Computed values

Calculations on Ba₂Al₃InO₈ in No. 143 with HSE06 hybrid DFT yield a calculated E_g of 4.5 eV.

Calculations on Si5C3 in Amm2 (at 12 GPa) with TM yield a density of electronic states g(E) within roughly 0.2 eV on either side of the Fermi level of 0.269 states/eV per atom.